compound, system, method, remark, stable charge across the gap of GaN [e]
a Si dangling bond (backed by three N) with added H near the interface of Si3N4 on the polar faces of GaN, "5.1 Å into the amorphous Si3N4 from interface 2, the N face, (000-1), of GaN against Si3N4", r2SCAN, one site in one model; shallow levels aren't counted; a lower structure may be missing; a form with H as a separate proton is probably lower, 0.00